Compound & System & Functional & Remark & s-channel spin population in the atom's projector augmented-wave sphere [electrons] \\
\hline
amorphous InGaZnO4 of low density (5.53 g/cm³) & H atom (neighbours Ga at 1.68 Å (which has 3 O), In at 1.92 Å (4 O); nearest O at 2.67 and 2.71 Å) at an O vacancy holding one H (charge 0; as H on metal; the missing O was bonded to 3 In and 1 Ga; nearest metals In at 1.9 Å, Zn at 2.1 Å, In at 2.3 Å, Ga at 3.0 Å and Ga at 3.5 Å) & LAK on r2SCAN geometries & a learned potential made the glass; this form is never the stable one in HSE06 & 0.002 \\